Computed values

Co2InGe2 (space group P-3m1)
functional: r2SCAN
near-Fermi-level density of states (DOS, window half-width ≈ 0.2 eV): 0.341 states/eV per atom
direction-averaged ω_p: 3.569 eV
intraband plasma frequency ω_p (E ∥ ab): 4.051 eV
Drude plasma frequency for light polarized along c: 2.323 eV
direction-averaged ρλ: 18.71 10⁻¹⁶ Ω m²
(ρλ)_ab: 14.63 10⁻¹⁶ Ω m²

Co2Sn2Ge (space group P-3m1), on the lattice of Co2Al2Ge
functional: PBEsol
near-Fermi-level density of states (DOS, window half-width ≈ 0.2 eV): 0.335 states/eV per atom

WVRu6 (space group P-6m2)
functional: r2SCAN
near-Fermi-level density of states (DOS, window half-width ≈ 0.2 eV): 1.252 states/eV per atom

Hf3Sn (space group Pm-3m), on the lattice of Ti3Sn
functional: PBEsol+SOC
near-Fermi-level density of states (DOS, window half-width ≈ 0.2 eV): 0.962 states/eV per atom
average electron speed at the Fermi level: 3.701 10⁵ m/s

MnCrAl (space group P4/nmm)
functional: HSE06
near-Fermi-level density of states (DOS, window half-width ≈ 0.2 eV): 0.588 states/eV per atom
Hill-averaged shear modulus G_H: 141.6 GPa
polycrystalline Young's modulus (Hill): 345.3 GPa
elastic stiffness c11: 408.6 GPa
elastic stiffness c12: 84.27 GPa
elastic stiffness c13: 131.8 GPa

ordered Sn0.6Ge0.4 (space group Imm2), at 1 GPa
functional: PBEsol
near-Fermi-level density of states (DOS, window half-width ≈ 0.2 eV): 0.099 states/eV per atom

Mg3Sc3Rh2 (space group P-62m)
functional: optB88-vdW
near-Fermi-level density of states (DOS, window half-width ≈ 0.2 eV): 0.741 states/eV per atom

Hf2InC (space group R3m)
functional: PBEsol
near-Fermi-level density of states (DOS, window half-width ≈ 0.2 eV): 0.238 states/eV per atom
average electron speed at the Fermi level: 6.196 10⁵ m/s
direction-averaged ω_p: 3.894 eV
intraband plasma frequency ω_p (E ∥ ab): 4.652 eV
Drude plasma frequency for light polarized along c: 1.480 eV
direction-averaged ρλ: 22.24 10⁻¹⁶ Ω m²

HfGa2Al (space group I4/mmm)
functional: LDA
near-Fermi-level density of states (DOS, window half-width ≈ 0.2 eV): 0.296 states/eV per atom
average electron speed at the Fermi level: 6.997 10⁵ m/s

Ba2PdLi (space group R3m)
functional: vdW-DF-C09
near-Fermi-level density of states (DOS, window half-width ≈ 0.2 eV): 0.841 states/eV per atom
average electron speed at the Fermi level: 3.166 10⁵ m/s

SrRh2As2 (space group I4/mmm), +1.2% uniaxial strain along [001]
functional: AM05
near-Fermi-level density of states (DOS, window half-width ≈ 0.2 eV): 0.585 states/eV per atom
strain energy per atom: 0.466 meV atom⁻¹
uniaxial stress (tension positive): 0.615 GPa

Ru2Si (space group Fm-3m), at 8 GPa
functional: r2SCAN
near-Fermi-level density of states (DOS, window half-width ≈ 0.2 eV): 0.990 states/eV per atom
average electron speed at the Fermi level: 5.350 10⁵ m/s